Simulation summary

We ran DFT (r2SCAN) on a neutral vacancy on the Si sublattice in G-type La2Si2O7 (4e site (0.41, 0.51, 0.68), under Si-rich conditions) and found that its formation energy is 12.54 eV. When substitutional Y on the Zr site adjacent to substitutional Mg on the Zr site in monoclinic ZrO2 is calculated with PBE0 (remark: the host may rearrange around Mg_Zr–Y_Zr(+2); the host may rearrange around Mg_Zr(+1); the host may rearrange around Y_Zr(+1)), the E_bind (> 0 is attractive) for Mg_Zr[+1] + Y_Zr[+1] ⇌ (Mg_Zr-Y_Zr)[+2] is 0.81 eV. We ran r2SCAN+rVV10 with HSE06 band edges on a vacancy on the H sublattice in C6H7BrO3 in P212121 (Wyck. 4a, frac. coords. 0.18 0.22 0.18) (remark: further charges may be stable) and found that its (+1/0) level relative to the valence band maximum is 0.29 eV, its (+1/0) level's depth below the conduction band minimum is 5.07 eV, its (0/-1) level relative to the valence band maximum is 3.32 eV and its (0/-1) level's depth below the conduction band minimum is 2.05 eV. When the (100) surface of Ta3Al2C in P4132 (ending in half a plane of TaC over Al) is calculated with DFT (r2SCAN), the scalar surface stress ½ Tr f (positive if tensile) is 2.2 N/m.